According to r²SCAN+rVV10, In substituting for Ni in monoclinic WNiO4 (1 out of 4) (remark: not the ground state; doubtful: it includes the strain energy of another functional's geometry) has an energy of substitution of -0.22 eV.